{"formula": "ordered AlAs0.5P0.5", "sg": "P-4m2, tetragonal", "case": "neutral Va_As center, 32-atom cell", "xc": "PBE", "average outward relaxation of the first-neighbor shell around the defect [Å]": -0.266, "max. displacement of host atoms [Å]": 0.370}
{"formula": "BaAl4", "sg": "I4/mmm", "case": "neutral Ba vacancy, 45-atom cell", "xc": "r2SCAN", "average outward relaxation of the first-neighbor shell around the defect [Å]": -0.045, "max. displacement of host atoms [Å]": 0.066}
{"formula": "BiSb3Te6", "sg": "Cm, monoclinic", "case": "neutral Va_Te center (site 2 of 6), 30-atom cell", "xc": "PBE+D3(BJ)", "average outward relaxation of the first-neighbor shell around the defect [Å]": -0.149, "max. displacement of host atoms [Å]": 0.159}
{"formula": "Ge2SbAsTe5", "sg": "P3m1, trigonal", "case": "neutral Sb_As center, 36-atom cell", "xc": "rev-vdW-DF2", "average outward relaxation of the first-neighbor shell around the defect [Å]": 0.107, "max. displacement of host atoms [Å]": 0.134}
{"formula": "PdCu3", "sg": "P4/mmm", "case": "neutral Pd-on-Cu antisite (site 2 of 2), under -2% of biaxial strain in the (001) plane, 32-atom cell", "xc": "PBEsol", "average outward relaxation of the first-neighbor shell around the defect [Å]": 0.031, "max. displacement of host atoms [Å]": 0.063}
{"formula": "silica", "sg": "I4_1/amd, tetragonal", "case": "neutral Va_Si center, 30-atom cell", "xc": "PBEsol", "average outward relaxation of the first-neighbor shell around the defect [Å]": 0.142, "max. displacement of host atoms [Å]": 0.312}
{"formula": "Sn3SSeTe", "sg": "P3m1, trigonal", "case": "neutral Va_Sn center (next to 3 S and 3 Se), 24-atom cell", "xc": "r2SCAN", "average outward relaxation of the first-neighbor shell around the defect [Å]": 0.201, "max. displacement of host atoms [Å]": 0.390}
{"formula": "Al5GaN6", "sg": "P31m, trigonal", "case": "neutral Va_N center (site 1 of 3), 36-atom cell", "xc": "PBE", "average outward relaxation of the first-neighbor shell around the defect [Å]": -0.022, "max. displacement of host atoms [Å]": 0.036}
{"formula": "ordered W0.25Mo0.75SeTe", "sg": "P3m1, trigonal", "case": "neutral Va_Te center (site 3 of 4), 36-atom cell", "xc": "rVV10", "average outward relaxation of the first-neighbor shell around the defect [Å]": 0.128, "max. displacement of host atoms [Å]": 0.241}
{"formula": "AsPTe3", "case": "neutral Va_Te center (next to 3 P) in a sheet, 30-atom cell", "xc": "PBE", "remark": "doubtful: the k-mesh, or the interpolation on it, may be too coarse", "average outward relaxation of the first-neighbor shell around the defect [Å]": 0.114, "max. displacement of host atoms [Å]": 0.251}
{"formula": "PbRh6Ge", "sg": "P-6m2, hexagonal", "case": "neutral Va_Rh center (site 2 of 2), 24-atom cell", "xc": "PBE", "average outward relaxation of the first-neighbor shell around the defect [Å]": -0.020, "max. displacement of host atoms [Å]": 0.213}
{"formula": "ordered Sn0.5Ge0.5O2", "sg": "P-3m1, trigonal", "case": "neutral Va_Sn center, 24-atom cell", "xc": "rVV10", "average outward relaxation of the first-neighbor shell around the defect [Å]": -0.008, "max. displacement of host atoms [Å]": 0.469}
{"formula": "ordered Ta0.5Nb0.5MoAl6", "sg": "Pmmm, orthorhombic", "case": "neutral Va_Al center (site 2 of 6), 32-atom cell", "xc": "r2SCAN", "average outward relaxation of the first-neighbor shell around the defect [Å]": -0.043, "max. displacement of host atoms [Å]": 0.092}
{"formula": "ordered GaTe0.5Se0.5", "sg": "P-6m2, hexagonal", "case": "neutral Va_Se center, 32-atom cell", "xc": "PBE+D3(BJ)", "average outward relaxation of the first-neighbor shell around the defect [Å]": -0.114, "max. displacement of host atoms [Å]": 0.439}
{"formula": "Nb2CAl MAX phase", "sg": "P63/mmc", "case": "neutral Al vacancy, 32-atom cell", "xc": "r2SCAN", "average outward relaxation of the first-neighbor shell around the defect [Å]": -0.015, "max. displacement of host atoms [Å]": 0.079}
{"formula": "PbSnSe2", "sg": "P4/nmm", "case": "neutral Sn-on-Pb antisite, 32-atom cell", "xc": "PBE", "average outward relaxation of the first-neighbor shell around the defect [Å]": -0.040, "max. displacement of host atoms [Å]": 0.108}